DFT results

According to r2SCAN-L, HfRhSn (P-62c) has a density of states within about 0.4 eV of the Fermi level of 0.352 states/eV per atom. According to DFT-PBEsol, the Li_i^{0} defect in Tl2CrFeF6 (I4/mmm) (cell size N_atoms = 30) (remark: doubtful) has a largest spin moment on one atom of 3.089 μB. According to r2SCAN+SOC, HfZrSn(10-10) surface (P-62m) (film thickness 20.0 Å) has a work function of 3.86 eV. At the rev-vdW-DF2 level, the Bi_Hf defect (13-fold site) in Hf3Te2 (I4/mmm) (1 out of 15) (remark: doubtful: it includes the strain energy of another functional's geometry) shows a substitution energy of 1.35 eV. At the PBEsol+DMFT level, HfW2RuO8 (Cmm2) shows a largest lasting moment of a d shell in the paramagnet of 0.065 μB and a largest instantaneous moment of a d shell of 1.277 μB. According to DFT (LDA), the Mn_Fe defect in RbFeS2 (Immm) (1 out of 8) (remark: doubtful: it includes the strain energy of another functional's geometry) has a substitution energy of -0.23 eV. At the DFT-r2SCAN level, the V_Si^{0} defect in LuCu2Si2 (I4/mmm) (25-atom supercell, referenced to the pure elements) shows a formation energy of 2.12 eV. At the PET-OMAD-S (machine-learned potential) level, In2SbAsS6Se2 (P1) shows a formation energy of -0.19 eV per atom. According to rVV10, a 2D form of HgSe (mercury selenide) (Pnma) (layer count 1) has a mean electron effective mass of 0.32 electron masses. According to DFT-r2SCAN, the P_O defect in Lu5Sn3O (Fmmm) (1 out of 4) has a density of states within about 0.4 eV of the Fermi level of 0.554 states/eV per atom. At the PET-OMat-S (machine-learned potential) level, LiMgCl2Br(100) surface (P21/m) (film thickness 12.5 Å) shows a surface energy of 0.18 J/m². According to DFT-r2SCAN, the (110) surface of AgCd (Pm-3m) (11.7 Å film) (remark: doubtful: the cells may differ in a second way, such as a distortion that only some of them made, so their differences needn't come from the stated change) has a work function of 4.46 eV.